HISS gives Al_Zn in Zn4Pt2Rh (space group I4/mmm, #139) (with 25% aluminum) a D(E) averaged from about 0.4 eV below to about 0.4 eV above E_F of 0.197 states/eV per atom.
PBEsol gives the (110) surface of Sr2Sn3O8 (space group C2/m) (11.1 Å film) a conduction band minimum below the vacuum level of 3.53 eV.
PET-OMAD-S (machine-learned potential) gives As_Rh^0 in RhZrAs (space group P31m, #157) (27-atom host supercell, chemical potentials taken from the elemental phases) an energy of formation of 1.99 eV.
HSE06 gives a (110) slab of SrBaTe2 (space group P4/mmm, #123) (6.8 Å thick layer) a calculated E_g^dir of 2.660 eV.
optB86b-vdW predicts that a (110) slab of GaMn2Mo (space group Fm-3m, #225) (8.2 Å thick layer) (remark: doubtful: it includes the strain energy of another functional's geometry) has a surface energy per unit area of 2.09 J m-2.
WC gives a (010) slab of Hf6CN5 (space group Cmmm, #65) (6.8 Å thick layer) (remark: doubtful) a vacuum work function of 2.13 eV.
LDA predicts that Mn_Zr in Co7Zr4Ge6 (space group Im-3m, #229) (with 25% manganese) has a spin polarization near the Fermi level of -0.64 % and a largest on-site spin moment of 3.250 Bohr magnetons.
SevenNet-l3i5 (machine-learned potential) gives V3Cr3W2 (space group C2) a cell volume per atom of 13.3 Å³/atom.
HSE06 predicts that a (100) film of CuPtZr4 (about 10 Å thick, with titanium in place of the outermost zirconium) has a calculated band-gap energy of 0.00 eV.
MACE-MPA-0 (machine-learned potential) gives PdNb2Zr2 (space group I4/mmm, #139) a formation enthalpy of -0.32 eV/atom.
AM05 gives Va_Fe^0 (next to 6 Fe, 4 Ti and 4 Zr) in Fe3Ti2Zr (space group P4/mmm, #123) (simulation box of 54 atoms) (remark: doubtful) a D(E) averaged from about 0.4 eV below to about 0.4 eV above E_F of 0.585 states/eV per atom.
PET-OMAD-S (machine-learned potential) gives a (10-10) slab of ZrLiSe2 (space group P-3m1, #164) (9.6 Å thick layer) a surface energy per unit area of 0.61 J m-2.
r²SCAN+SOC gives B_C (site 1 of 3) in Nb6C3N (space group R3, #146) (site fraction 1/12) a ΔE_sub of 0.51 eV.
HSE06 gives a (100) film of ScHf2Zn9 (about 8 Å thick (on the ordered crystal's own axes), with Ag for the outermost Zn) a D(E) averaged from about 0.2 eV below to about 0.2 eV above E_F of 0.532 states/eV per atom.
MS-B86bl predicts that a (110) slab of AlFe2W (space group P4/mmm, #123) (16.1 Å thick layer) has a D(E) averaged from about 0.2 eV below to about 0.2 eV above E_F of 0.512 states/eV per atom.
HSE06 predicts that Au6Si (space group P4/mmm) has a D(E) averaged from about 0.4 eV below to about 0.4 eV above E_F of 0.273 states/eV per atom.